Simulation summary

The reaction P-O + H2O → P-OH + H-O of one molecule with one P-O bond in P2O5-SiO2 glass with an atomic ratio Si:P of 8:1 (model composition Si$_{32}$P$_{4}$O$_{74}$) (at one 1.58 Å bond picked for a low transition state and for a low product, with the attacked P bonded to 4 O, and the leaving O to 1 P and 1 Si at an angle of 147° to the bond, with the molecule beside it, before it reacts) was studied in r2SCAN+rVV10 (remark: the glass is a bond-switching model), where its distance between the attacked P and the leaving O equals 1.57 Å, its distance from the molecule-derived O to the attacked P site equals 3.23 Å, its distance between the attacking molecule's oxygen and the transferring hydrogen equals 0.98 Å and its interatomic distance between the departing O and the migrating H equals 2.85 Å.
Within r2SCAN+rVV10, the reaction P-O + NH3 → P-NH2 + H-O of one molecule with one P-O bond in B- and P-doped silica glass with B:P:Si = 3:2:14 (simulated as Si$_{28}$B$_{6}$P$_{4}$O$_{75}$) (product of attack on P bonded to 4 O at one representative 1.56 Å bond, leaving O bonded to 1 P and 1 Si, 151° bond angle at that O) (remark: the glass is a bond-switching model) is found to have a distance between the attacked P and the leaving O of 3.20 Å, a distance from the molecule-derived N to the attacked P site of 1.62 Å, a distance between the attacking molecule's nitrogen and the transferring hydrogen of 2.65 Å and an interatomic distance between the departing O and the migrating H of 0.99 Å.